Calculations on a N self-interstitial in aluminum nitride (charge -1, Cs symmetry, local vibrational mode: the only one, an asymmetric N-N-Al stretch) with PBEsol at r2SCAN's lattice yield a harmonic wavenumber of 1106 cm-1.
With DD-PBE0 on HSE06 geometries, we obtain for Fe on La's site in hexagonal La2O3 (space group P-3m1) (charge +1, spin 3, about Cs symmetry, nucleus: Fe with 4 O at 1.90 to 1.92 Å, part of the defect and with the most spin) a net spin on the atom (in its Voronoi cell) of 4.163 electrons.
With LAK on r2SCAN geometries, we obtain for an O atom (bonded to 2 In and 2 Zn; 3.54 Å from the defect) (the higher in coupling of 2 such) at an O vacancy holding two H (charge +2; as one H on metal and a hydroxyl; the missing O was bonded to 4 In; nearest metals In at 2.1 Å, In at 2.3 Å, In at 2.3 Å, In at 2.7 Å and Zn at 3.7 Å) in In-Zn-O in the amorphous phase (In:Zn at. ratio 2:1) (remark: such values missed their lab check; a learned potential made the glass) a quadrupole coupling C_Q of ¹⁷O of 1.72 MHz.
Calculations on ZrCp(NMe2)3 adsorbed on GaN(0001), with OH on three in four of the top Ga atoms and H2O on the rest (coverage 0.95 per nm², intact) with HSE06-D3//r2SCAN+rVV10 (remark: not checked against measurements; the slab has an unscreened polarization field; the surface is metastable, as it has a lower form) yield an adsorption energy (negative if bound) of -0.87 eV.
Calculations on the reaction SiF2CH3* → CH3* + SiF2* on Ni/Si-terminated NiSi(010) (axes b < a < c) with r2SCAN+rVV10//rev-vdW-DF2 (remark: the same calculation in rev-vdW-DF2 missed its lab check) yield an activation barrier from the adsorbed reactant of 0.87 eV.
Calculations on an O atom (bonded to 3 In; 2.93 Å from the defect) at interstitial H (charge -1; as a hydroxyl; nearest metals In at 2.3 Å, Zn at 2.4 Å, In at 2.5 Å, In at 2.7 Å and In at 2.9 Å) in In-Ga-Zn oxide (amorphous, 10:1:1 metal atomic ratio) with r2SCAN (remark: not checked against measurements; a learned potential made the glass; it may ionize in a larger cell; metals trap two of the electrons, and in HSE06 such forms are almost never as stable as charge +1; includes a lasting rearrangement of the glass; without the cell's charged background, about 0.2 eV higher per unit of positive charge; with the core hole its sign may differ) yield an initial-state O 1s binding-energy shift (relative to its element's mean in the defect-free film) of -0.07 eV and an initial-state O 1s binding-energy shift (relative to the same atom without the defect) of -0.13 eV.
Calculations on the ligand-exchange reaction SiH(CH₃)₂(N(CH₃)₂) + AlH₃ → SiH₂(CH₃)(N(CH₃)₂) + AlH₂(CH₃) in the gas phase with ωB97X-D3(BJ) yield a reaction entropy at 298 K and 1 bar of 22.6 J/(mol K) and a zero-point contribution to the reaction enthalpy of 2.0 kJ/mol.
With r2SCAN, we obtain for a Ga atom (bonded to 4 O; 3.10 Å from the defect) at interstitial H (charge -1; as H on metal; nearest metals Zn at 1.5 Å, Zn at 2.0 Å, Zn at 2.7 Å, Zn at 2.8 Å and Zn at 3.0 Å) in Ga-Zn-O in the amorphous phase (Ga:Zn at. ratio 1:5) (remark: not checked against measurements; a learned potential made the glass; usually not the lowest form at this charge; without the cell's charged background, about 0.2 eV higher per unit of positive charge; with the core hole its sign may differ) an initial-state Ga 1s binding-energy shift (relative to its element's mean in the defect-free film) of 0.22 eV and an initial-state Ga 1s binding-energy shift (relative to the same atom without the defect) of 0.03 eV.